DFT results

[RPBE on rescaled r2SCAN geometries] molybdenum in Im-3m, cleavage fracture on a (100) plane decorated with Ti_Mo substitutional defects, 2.52 Ti per nm² or 1 per 4 primitive cells of the plane, neutral cell, cut between atomic planes 1.58 Å apart (remark: the same calculation in r2SCAN missed its lab check; may be of another magnetic state): change in the relaxed work of separation per Ti atom (its segregation energy from the crystal to the new surface, negative if it embrittles) = -0.07 eV, relative change in the relaxed work of separation (from the pure crystal's) = -0.5 %
[PBEsol on rescaled r2SCAN geometries] rhodium metal in Fm-3m, cleavage fracture on a (111) plane decorated with Ti_Rh substitutional defects, 4.0 Ti per nm² or 1 per 4 primitive cells of the plane, neutral cell, cut between atomic planes 2.19 Å apart (remark: the same calculation in r2SCAN missed its lab check; may be of another magnetic state): change in the relaxed work of separation per Ti atom (its segregation energy from the crystal to the new surface, negative if it embrittles) = 0.26 eV, relative change in the relaxed work of separation (from the pure crystal's) = 3.5 %